First-principles data

TlVWCl6 in P3m1 by r²SCAN+U → volumetric mass density 4.18 g/cm³, formation energy ΔEcp relative to the most competing phases 44 meV/atom
TiAuSn in F-43m, no. 216 by GGA-PBE → volumetric mass density 9.28 g/cm³, formation energy ΔEcp relative to the most competing phases 142 meV/atom, cohesive energy of the solid 4.05 eV per atom, density of states at the Fermi level 1.99 per eV per atom
Ba2AgFeS4 in P21/m, no. 11, anion: S by r²SCAN+rVV10 → energy change on hydrolysis to give H2S -0.03 eV per H₂O
LiNi2F6 in Cmmm, no. 65 by r²SCAN+U (remark: the magnetic order is undecided) → magnetic moment 0.22 μB/atom
NaAuS2 in P4/mbm, no. 127 by HSE06 → calculated minimum vertical gap between the valence and conduction bands 1.94 eV
KAu3Te2 in P-3m1, no. 164 by r²SCAN → ΔHf -0.39 eV per atom
LiLuTl in P63/mmc, no. 194 by r²SCAN → magnetic moment 0.00 μB/atom
Fe2V2O5F3 in Pm by r²SCAN+U → formation energy ΔEcp relative to the most competing phases 27 meV/atom